Calculated properties

When the Al + Tc system (two neutral atoms in free space) (lowest electronic state found, classical scattering by the repulsive part of the potential, by centre-of-mass energy) is calculated with scalar-relativistic Hartree-Fock (remark: not checked against measurements), the transport cross-section σ_tr at E = 100 eV is 3.75 Å², the transport cross-section σ_tr at E = 300 eV is 2.21 Å², the transport cross-section σ_tr at E = 1000 eV is 1.07 Å² and the transport cross-section σ_tr at E = 3000 eV is 0.508 Å².
When the reaction SiH2Cl2* → SiHCl2* + H* on Mo(321) is calculated with harmonic transition-state theory on optB88-vdW//rev-vdW-DF2 (remark: the same calculation in rev-vdW-DF2 missed its lab check on barriers; it probably has a faster way to split; the saddle is mainly another motion than the bond's breaking; further bonds break past the saddle), the log10 k_f(200 °C) in s⁻¹ is 12.3, the log10 k_f(300 °C) in s⁻¹ is 12.4, the log10 k_f(400 °C) in s⁻¹ is 12.5, the log10 of the backward rate constant in site⁻¹ s⁻¹ at 300 °C and unit coverages is -10.2 and the common logarithm of the reaction probability per molecule striking the surface from the gas at 300 °C is 0.0.
We ran r2SCAN+SOC on zirconium tin selenide (Zr5Sn3Se) (P63/mcm) (r2SCAN structure) and found that its average Fermi velocity is 3.80 ×10⁵ m/s.
We ran rev-vdW-DF2 on the band of the bend of NH bonded to two Si (the 2nd highest in wavenumber of 3 such; 3 modes per cell) on amorphous Si3N4 slab bearing 4.3 NH2 and 4.3 NH per square nanometer of surface (1.2 nm² cell) (remark: such values missed their lab check in r2SCAN+rVV10; one small patch, and a learned potential made the glass) and found that its intensity-weighted band center in the harmonic approximation is 1078 cm-1.
When interstitial chlorine in amorphous indium gallium zinc oxide (In:Ga:Zn = 5:1:6) (at a site where it rests at charge -1 as a chloride ion, with Cl bonded to Zn at 2.33 Å, Zn at 2.47 Å, Zn at 2.65 Å, Fermi level at the conduction band minimum, against ½Cl2) is calculated with HSE06 (relaxed in HSE06) (remark: a learned potential made the glass; not checked against measurements; one site in one model), the formation energy at charge -1 is -0.28 eV.
When Mo on the Ga site (Mo(Ga)) in GaSb-I is calculated with r2SCAN+rVV10 with HSE06 band edges (remark: a charge may not be stable), the lowest thermodynamically stable charge state is -1 e.
We ran DFT-r2SCAN on an O atom (bonded to 2 In and 2 Zn; 3.14 Å from the defect) at an O vacancy holding two H (charge 0; as two H on metals; the missing O was bonded to 3 In; nearest metals In at 1.9 Å, In at 2.2 Å, In at 2.3 Å, Zn at 2.9 Å and Zn at 3.2 Å) in amorphous In-Ga-Zn oxide (In:Ga:Zn = 4:2:3) (remark: such values missed their lab check; a learned potential made the glass) and found that its NQCC C_Q for ¹⁷O is 1.95 MHz and its quadrupole asymmetry parameter η is 0.60.
When HBr on amorphous SiO2 with 2.1 trimethylsiloxy (OSiMe3) and 2.1 OH groups per nm² (coverage 0.69 per nm², intact) is calculated with r2SCAN+rVV10 (remark: not checked against measurements; one small patch, and a learned potential made the glass; the surface is metastable, as it has a lower form), the adsorption energy (negative if bound) is -0.39 eV.
When Ga on the Hf site (Ga(Hf)) in hafnium zirconium oxide (HfZrO4) (Pc) (net spin 1 μB at charge -2 and 0 μB at charge -3) is calculated with DFT-HSE06 (remark: one charge is never the lowest (negative U); the same atoms are lower as another defect; such values missed their lab check), the energy released on relaxing charge state -2 from the equilibrium geometry of charge state -3 to its own is 1.41 eV, the Huang–Rhys factor for lattice relaxation after the charge-state change -3 → -2, evaluated in charge state -2 is 33, the energy of the effective phonon mode at charge -2, 1D configuration coordinate for the -2/-3 transition is 38 meV, the energy released on relaxing charge state -3 from the equilibrium geometry of charge state -2 to its own is 0.99 eV, the Huang–Rhys factor for lattice relaxation after the charge-state change -2 → -3, evaluated in charge state -3 is 28 and the energy of the effective phonon mode at charge -3, 1D configuration coordinate for the -2/-3 transition is 29 meV.
We ran rev-vdW-DF2 on r2SCAN+rVV10 geometries on one Cu atom on a perfect GaS monolayer without a substrate (remark: the same calculation in r2SCAN+rVV10 missed its lab check; may not be converged) and found that its ΔE_TS for atom permeation, referenced to the gas-phase atom is -0.27 eV.
We ran dielectric-dependent range-separated hybrid r2SCAN on Ga_Sn point defect in unsupported puckered 2D SnS and found that its upper limit of the stable charge-state range is 1 e and its minimum stable charge state is -1 e.
When zinc blende ZnO with Sc on 4.17% of the cation sites and compensating vacancies on 2.08% of the cation sites (stress-free, one quasi-random Zn45Sc2O48 cell) is calculated with DFT-r2SCAN (remark: not checked against measurements), the relative energy with respect to the wurtzite phase is 20.7 meV per formula unit.
When the reaction Zn(iPr-amd)* → Zn* + iPr-amd* on Co(0001) (iPr-amd: N,N'-diisopropylacetamidinate) is calculated with rev-vdW-DF2 (remark: this method puts whole depositions too far uphill), the reaction energy with each species adsorbed separately is -0.22 eV.
We ran r2SCAN+rVV10//rev-vdW-DF2 on the reaction CH3CH* + O* → CH3C* + OH* on the W(110) surface (remark: the same calculation in rev-vdW-DF2 missed its lab check) and found that its activation energy relative to the separately adsorbed reactants is 1.24 eV.
We ran r2SCAN+rVV10 on bis(2,4-dimethylpentadienyl)ruthenium adsorbed on model native oxide of Cu: Cu2O(100), bridging OH coverage 5.6 per nm² (1.43 nm² cell) (remark: not checked against measurements) and found that its non-dissociative adsorption energy (negative if bound) is -1.02 eV.
We ran ωB97M-V//ωB97X-D3(BJ) on gaseous TiCl4(PMe3) (name: tetrachloro(trimethylphosphine)titanium) and found that its root-mean-square orbital radius r_rms of the electron removed by vertical ionization is 2.4 Å.
When t-Hf0.5Zr0.5O2:Mg (P42/nmc) with 3.12% Mg on the cation sublattice and 1.56% charge-compensating V_O on the O sublattice (clamped to the polar phase's (111) plane at +2% biaxial strain, in its own lowest orientation, one quasi-random Zr16Hf15MgO63 cell) is calculated with r2SCAN+rVV10 (remark: the tetragonal cell is distorted, and is tetragonal only on average), the mean q_B(Mg) is 1.77 e, the mean q_B(Hf) is 2.73 e, the mean q_B(Zr) is 2.69 e and the mean q_B(O) is -1.36 e.
When a Zn atom (bonded to 4 O; 3.58 Å from the defect) at an O vacancy (charge +2; the missing O was bonded to 1 In, 1 Ga and 1 Zn; nearest metals Zn at 1.7 Å, In at 2.1 Å, Ga at 2.9 Å, Zn at 3.2 Å and Zn at 3.5 Å) in amorphous InGaZnO4 (cooled at 270 K/ps) is calculated with DFT-r2SCAN (remark: not checked against measurements; a learned potential made the glass; includes a lasting rearrangement of the glass; without the cell's charged background, about 0.2 eV higher per unit of positive charge; with the core hole its sign may differ), the initial-state Zn 1s core-level binding energy shift relative to the Zn average in the defect-free film is 0.38 eV and the initial-state ΔBE(Zn 1s) vs. the same atom without the defect is 0.36 eV.
We ran transition-state theory on HSE06//r2SCAN+rVV10 with r2SCAN+rVV10's prefactor on a single Mo adatom on monolayer MoS2 (remark: the same calculation in r2SCAN+rVV10 missed its lab check on barriers; functionals disagree on its spin; only a scale, as the barrier is under 3 kT) and found that its adatom hop rate per path along the easy diffusion direction at 250 °C is 2e+11 s⁻¹ and its adatom hop rate per path along the easy diffusion direction at 400 °C is 3.7e+11 s⁻¹.
When the gas-phase reaction TiCl3(hmds) → TiCl3 + hmds (hmds: bis(trimethylsilyl)amido) is calculated with r2SCAN-D4//PBE0-D3(BJ) (remark: not checked against measurements), the bond-breaking enthalpy at 298 K is 366.9 kJ mol⁻¹.
We ran harmonic transition-state theory on r2SCAN+rVV10//rev-vdW-DF2 on the reaction SiBr2Cl* → SiBrCl* + Br* on Si-terminated ZrSi2(021) (axes c < a < b) (remark: the same calculation in rev-vdW-DF2 missed its lab check on barriers) and found that its log10 k_f(200 °C) in s⁻¹ is 9.6, its log10 k_f(300 °C) in s⁻¹ is 10.1, its log10 k_f(400 °C) in s⁻¹ is 10.4 and its log10 of the backward rate constant in site⁻¹ s⁻¹ at 300 °C and unit coverages is 2.3.
When the aqueous cleavage of the Ti-O bond of Ti(OH)3-OTi(OH)3 (a cluster model of TiO2) by HCl (3 further explicit waters, etchant at 1 mol/L, its parts already together, a path on which the metal first binds the new group) is calculated with LC-ωPBE-D3(BJ)/SMD//B3LYP-D4 (remark: this method missed its lab check; the metal has fewer neighbors than in many solids, so may react far more easily than its film; the metal may hold too few waters; ωB97M-V's barriers on metals are below measured ones; forms with a further bridge, which can be much lower, were left out), the largest free energy barrier at 25 °C measured from the reactants or any preceding minimum is 51.8 kJ mol⁻¹ and the log10 of the pseudo-first-order Eyring rate constant per bond in s⁻¹ at 25 °C and 1 mol/L preassociated etchant is 3.7.
We ran rev-vdW-DF2 on the reaction CCHCH2CHCCH2CH2CO* + O* → CCHCH2CHCCHCH2CO* + OH* on the Ir(111) surface (remark: this method missed its lab check) and found that its activation energy relative to the separately adsorbed reactants is 1.31 eV.
We ran rev-vdW-DF2 with HSE06 band edges on As on the N site (As(N)) in sinoite (Si2ON2) (with the pure elements as reservoirs) (remark: not converged with the cell's size; not checked against measurements) and found that its formation energy ΔE_f with the Fermi level at the center of the bandgap is 4.75 eV and its thermodynamically stable charge state at E_F = E_VBM + E_g/2 is 0.00 e.